With r2SCAN ΔSCF on r2SCAN+rVV10 geometries, we obtain for a surface Al atom (bonded to 3 O, and to N of the adsorbate; 0.4 Å above the adsorbate-free surface's top heavy atom; one of 2 alike) beside the adsorbed product of the step Hf(NEtMe)4 → Hf(NEtMe)3* + NEtMe* on clean α-Al₂O₃(0001) (coverage 0.73 per nm²) (remark: its lab check passed, but had no case like this; the product may have lower forms) a ΔEB(Al 2p3/2) relative to the substrate line of -0.57 eV, an Al 2p3/2 BE shift from the substrate line (initial-state part only) of -0.69 eV and a final-state contribution to the Al 2p3/2 core-level shift relative to the substrate peak of 0.12 eV. With RPBE ΔSCF on r2SCAN+rVV10 geometries, we obtain for a surface Al atom (bonded to 6 Ru and 3 Al, and to Cl of the adsorbate; level with the adsorbate-free surface's top heavy atom) beside reacted AlCl3 (split into AlCl2 (on Ru) and Cl (on Al and Ru)) on pristine RuAl(110) (coverage 1.00 per nm²) (remark: its lab check passed, but had no case like this; other products may be lower) a ΔEB(Al 2p3/2) relative to the substrate line of 0.81 eV.